{"formula": "TiSiC₂", "sg": "R3m", "xc": "SevenNet-l3i5 (machine-learned potential)", "energy of formation [eV per atom]": -0.16}
{"formula": "MgRuGa", "sg": "Pmmm", "xc": "HISS", "remark": "without LO-TO splitting", "top optical phonon [cm⁻¹]": 313}
{"formula": "In₂Al₂N₃As", "sg": "Pm", "xc": "BLYP", "volume [Å³ per atom]": 16.8}
{"formula": "Mg₂CdHg₄Se₇", "sg": "R3m", "xc": "PET-OMat-S+D3(BJ) (machine-learned potential)", "lowest optical phonon at the zone centre (negative if imaginary) [cm⁻¹]": 14.81}